Calculated properties

Cu3O2 in R-3m, rhombohedral was studied in DFT-PBEsol, where its transverse acoustic velocity vT in polycrystalline form equals 1.329 km/s and its θD from the mean sound velocity equals 194.2 K.

Within DFT-r2SCAN, Mn2Fe3Pt5 in P4/mmm (on the lattice of Mn2Fe3Ni5) (remark: doubtful: it relaxed to a cell whose proportions differ from the given one's by over 8%) is found to have a transverse acoustic velocity vT in polycrystalline form of 3.046 km/s and a θD from the mean sound velocity of 449.6 K.

Within DFT-r2SCAN, CdPb4Se3Te2 in Cm is found to have a transverse acoustic velocity vT in polycrystalline form of 1.649 km/s and a θD from the mean sound velocity of 176.3 K.

BeZnSnGeP4 in Ama2, orthorhombic was studied in PET-MAD-S 1.6 (machine-learned potential), where its transverse acoustic velocity vT in polycrystalline form equals 3.424 km/s and its θD from the mean sound velocity equals 415.7 K.

Within DFT-PBEsol, LaGdO3 (lanthanum gadolinium oxide) in P2/c, monoclinic is found to have a transverse acoustic velocity vT in polycrystalline form of 2.442 km/s and a θD from the mean sound velocity of 332.2 K.

Within PET-OMat-S (machine-learned potential), Zn2Cd2S2SeTe in Ama2, orthorhombic is found to have a transverse acoustic velocity vT in polycrystalline form of 2.034 km/s and a θD from the mean sound velocity of 228.1 K.

Co2VSi2 in I4/mmm, tetragonal (same cell size and shape as Co2ZrSi2) was studied in DFT-PBEsol, where its transverse acoustic velocity vT in polycrystalline form equals 3.097 km/s and its θD from the mean sound velocity equals 435.6 K.

Within HISS, NbO2 (niobium(IV) oxide) in I41/amd, tetragonal is found to have a transverse acoustic velocity vT in polycrystalline form of 4.341 km/s and a θD from the mean sound velocity of 637.4 K. In experiments on NbO2 (low-temperature phase (distorted rutile), I41/a), the Debye temperature is 596 K (from elastic constants). In experiments on NbO2 (tetragonal, I41/a), the transverse speed of sound is 4.069 km/s (298 K, Hill average from single-crystal constants, ultrasonic pulse).